| formula | symmetry | case | lab value | theory | result |
|---|---|---|---|---|---|
| ZrO2 | Pca21 | Nb substituting for Zr, 1 in 8 | - | DFT (PBEsol) | lattice constant a 5.241 Å; lattice constant b 5.033 Å; lattice constant c 5.063 Å; mean distance from the doped site to its 7 nearest neighbours 2.108 Å; change in volume per atom -0.928 % |
| tetragonal CsO2 | - | - | a = 6.293 Å (tetragonal) | DFT (PBE) | lattice constant a 4.464 Å; lattice constant c 7.350 Å |
| NaNO2 | Imm2, No. 44 | Zr replacing Na, 1 in 8 | - | DFT (PBEsol) | lattice constant a 3.447 Å; lattice constant b 5.376 Å; lattice constant c 5.451 Å; mean distance from the doped site to its 7 nearest neighbours 2.201 Å; change in volume per atom -4.766 % |
| YGa2 | - | (11-20) slab, about 13 Å thick | - | DFT (PBE) | lattice constant a 4.118 Å; lattice constant b 7.302 Å; mean distance to the nearest neighbour 2.713 Å; height between the outermost atoms 11.11 Å |